monoclinic TaNbSe3 (P2_1/m) by DFT-PBE -> shortest nearest-neighbor distance 2.533 Å